CrFe2Al [P4/mmm]
functional: DFT (PBEsol)
DOS within ~0.2 eV of E_F: 1.159 states/eV per atom
average electron speed at the Fermi level: 1.923 10⁵ m/s

orthorhombic Sc₃YGaN₅ (scandium yttrium gallium nitride) [Imm2, no. 44]
functional: r2SCAN meta-GGA
ΔE_f: -1.7 eV atom⁻¹

orthorhombic AuSi₂ (gold silicide) [Pbca, no. 61], sheared by +4.5% between the [100] and [001] axes
functional: DFT (PBEsol)
calculated energy gap: 0.0 eV

trigonal Hf₄TaS₉Te [P3m1, no. 156]
functional: mBEEF
remark: doubtful: it includes the strain energy of another functional's geometry
ΔE_f: -1.4 eV atom⁻¹